Within r2SCAN+rVV10, a free-standing (101) film of 8 cation layers cut from polar orthorhombic (Pca21) ZrO2 (polar axis c, 1×2 cell, with 1 × (OH⁻ added on the positive face and H⁺ added on the negative face) per 74 Å² cell) (remark: not checked against measurements; the bare film is only metastable; sensitive to the arrangement of H) is found to have an ionisation energy minus that of the adsorbate-free film (taken from the bulk valence band edge, mean of both sides) of -0.28 eV.
Within one-shot HSE06 on r2SCAN+rVV10 orbitals and geometries, a free-standing (010) film of 6 cation layers cut from polar orthorhombic (Pca21) Hf0.5Zr0.5O2 (polar axis c, Hf and Zr in alternate planes, with 2 H2O taken up on each face per 27 Å² cell) (remark: not checked against measurements; the bare film is only metastable; sensitive to the arrangement of H) is found to have an ionisation energy minus that of the adsorbate-free film (taken from the bulk valence band edge, mean of both sides) of -0.51 eV.